Simulation summary

| Formula | Space group | Theory | Compression modulus [GPa] |
|---|---|---|---|
| Ni₅GaSi | P4/mmm | r²SCAN | 197 |